According to DFT (r2SCAN), TlPd6Y (#225) has a density of 11.48 g/cm³, a cohesive energy of 4.39 eV/atom and a states at Fermi level of 0.442 per eV per atom.
According to r2SCAN+U, CoNi3O4 (#221) has a volume of 9.3 Å³/atom.
At the DFT (r2SCAN) level, Gd2S3 (gadolinium sesquisulfide) (#122) shows a density of 6.13 g/cm³, an energy above competing phases of 27 meV/atom and a cohesive energy of 5.71 eV/atom. Measurements on Gd2S3 (phase not stated) find a density of 6.1 g/cm³.
According to DFT (PBE), Dy2MgSi2 (P4/mbm) has a density of 6.22 g/cm³, an energy above competing phases of -48 meV/atom and a states at Fermi level of 0.33 per eV per atom.
At the DFT (PBE) level, H-lanthanum borate shows a density of 5.00 g/cm³, an energy above competing phases of 8 meV/atom and a cohesive energy of 7.05 eV/atom. Measurements on LaBO3 (P21/m) find a density of 5.12 g/cm³ (high-temperature monoclinic, X-ray density).
According to hybrid DFT (HSE06), cubic perovskite lithium barium fluoride has a theoretical band gap of 8.73 eV. Experiment gives LiBaF3 (Pm-3m) a band gap of 9.8 eV.
At the DFT (r2SCAN) level, Al2Zn2Eu (#139) shows a bulk modulus of 69 GPa.
At the DFT (r2SCAN) level, PbScO4B (#11) shows a net moment of 0.00 μB/atom.
At the r2SCAN+U, with Eu²⁺ and U = 5 eV level, SrEuMgH6 (P3m1) shows a position of the lowest empty 4f level by r2SCAN+U of 9.7 eV and a position of the highest filled 4f level by r2SCAN+U of -0.6 eV.
According to r2SCAN+rVV10, RbBH4 (rubidium borohydride) (#225) has a density of 1.99 g/cm³, an energy above competing phases of 79 meV/atom and a cohesive energy of 3.13 eV/atom. In the lab, RbBH4 (cubic, Fm-3m) shows a density of 1.92 g/cm³.
At the DFT (r2SCAN) level, Cu3NaS3 (#162) shows an energy of formation of -0.51 eV/atom.
At the DFT (r2SCAN) level, CaRuGe4 (I4/mcm) shows a density of 5.99 g/cm³, an energy above competing phases of 119 meV/atom, a cohesive energy of 4.28 eV/atom and a states at Fermi level of 0.34 per eV per atom.
At the r2SCAN+rVV10 level, V2O5 (vanadium pentoxide) (#11) shows a shear modulus of 29 GPa and a Young's modulus of 74 GPa.
At the hybrid DFT (HSE06) level, Na2Mg(SeO4)2·2H2O (#2) shows a theoretical least direct gap of 6.01 eV.
According to DFT (r2SCAN), Pd2Li10O7 (#119) has a volume of 8.9 Å³/atom.
According to r2SCAN+rVV10, CuAgRbF5 (#15) has a density of 4.92 g/cm³, an energy above competing phases of 39 meV/atom, a cohesive energy of 3.57 eV/atom and a states at Fermi level of 0.15 per eV per atom.